DFT results

According to harmonic transition-state theory on optB88-vdW//rev-vdW-DF2, the dissociation of adsorbed CH3OH into adsorbed CH2OH and H on Ru(0001) at an EtCp precoverage of 1.9 nm⁻² (1.59 nm² cell) (remark: the same calculation in rev-vdW-DF2 missed its lab check on clean surfaces' barriers) has a log10 of the forward rate constant in s⁻¹ (200 °C) of 3.9, a log10 of the forward rate constant in s⁻¹ (300 °C) of 5.2, a log10 of the forward rate constant in s⁻¹ (400 °C) of 6.1 and a log10 of the backward rate constant in s⁻¹ (300 °C, per site at unit coverages) of 5.1.

At the harmonic transition-state theory on rev-vdW-DF2 level, the dissociation of adsorbed SiCl4 into adsorbed SiCl3 and Cl on Mo(321) (remark: this method missed its lab check on barriers; further bonds break past the saddle) shows a log10 of the forward rate constant in s⁻¹ (200 °C) of 13.0, a log10 of the forward rate constant in s⁻¹ (300 °C) of 13.0, a log10 of the forward rate constant in s⁻¹ (400 °C) of 13.0, a log10 of the backward rate constant in s⁻¹ (300 °C, per site at unit coverages) of -7.3 and a log10 of the reaction probability per collision from the gas (300 °C) of 0.0.

At the harmonic transition-state theory on optB88-vdW//rev-vdW-DF2 level, the dissociation of adsorbed CH2C(O)CHC(CH2)O into adsorbed CH2C(O)CHC(CH)O and H on Rh(111) (remark: the same calculation in rev-vdW-DF2 missed its lab check on barriers) shows a log10 of the forward rate constant in s⁻¹ (200 °C) of 2.4, a log10 of the forward rate constant in s⁻¹ (300 °C) of 4.4, a log10 of the forward rate constant in s⁻¹ (400 °C) of 5.8 and a log10 of the backward rate constant in s⁻¹ (300 °C, per site at unit coverages) of 7.8.

According to harmonic transition-state theory on RPBE//rev-vdW-DF2, the elementary step Ir(acac)2* + H* → Ir(acac)* + acacH* over Ir(111) (Hacac: acetylacetone (enol), acac: acetylacetonate) (remark: the saddle is only one stage's, and another may be higher; the barrier may be too low, as DFT didn't follow the whole path; DFT didn't follow the whole path) has a log10 of the forward rate constant in s⁻¹ (200 °C, per site at unit coverages) of 2.7, a log10 of the forward rate constant in s⁻¹ (300 °C, per site at unit coverages) of 4.4, a log10 of the forward rate constant in s⁻¹ (400 °C, per site at unit coverages) of 5.7 and a log10 of the backward rate constant in s⁻¹ (300 °C, per site at unit coverages) of 2.7.